1. Mo2Se3Te (P3m1): rev-vdW-DF2 length of lattice vector a 3.360 Å, lattice parameter c 13.27 Å, calculated density 7.121 g/cm3, mean nearest-neighbour distance 2.575 Å, shortest Mo nearest-neighbour distance 2.541 Å, longest center-to-vertex distance in the Mo coordination polyhedron 2.714 Å
2. ordered Cd₀.₂₅Zn₀.₇₅Te (No. 8), -1.5% biaxial strain in the (001) plane: WC conduction-band effective mass 0.08 mₑ
3. Ga3AlO6 (Cm), at 6 GPa: PBEsol longest center-to-vertex distance in the Ga coordination polyhedron 2.041 Å, volumetric strain -3.205 %
4. SnSi11 (Cm): GFN1-xTB (tight binding) (remark: doubtful: the gap is so narrow that the bands may be inverted) conduction-band effective mass 0.40 mₑ